Formula; Symmetry; Theory; Theoretical E_g [eV]
Ba4Ru2WO12; R3m; r2SCAN meta-GGA; 0.8
ordered InSb0.125As0.875; F-43m; GW (G0W0 from HSE06); 0.3
Sn2Hg2YbCa; P3m1; HSE06 hybrid DFT; 0.0
AuAgLa; Pmma; r2SCAN meta-GGA; 0.0